First-principles data

crystal, system, method, remark, Zn 2p core-level binding energy shift relative to the Zn average in the defect-free film [eV]
amorphous InGaZnO4 of low density (5.53 g/cm³), "Zn atom (neighbours O at 1.92, 1.92, 1.92 and 2.27 Å; nearest metal Ga at 3.09 Å; 2.8 Å from the defect) at interstitial H (charge +1; as a hydroxyl; nearest metals In at 2.6 Å, In at 2.6 Å, Zn at 2.8 Å, Ga at 3.0 Å and Ga at 3.0 Å)", LAK ΔSCF on r²SCAN geometries, "not checked against measurements; a learned potential made the glass; without the cell's charged background, about 0.2 eV higher per unit of positive charge", 0.41